Computed values

nickel disilicide (NiSi$_{2}$) [Fm-3m, #225], Sc diffusion via vacancies, starting from an Sc_Ni–V_Ni pair, whose minimum-energy arrangement puts Sc on the Si sublattice / r2SCAN / magnetic moment of Sc at the transition state: 0 μB / saddle-point relaxation volume: 16.5 Å³ / minimum Sc-Si distance at the transition state: 2.46 angstrom / minimum Sc-Ni distance at the transition state: 2.70 angstrom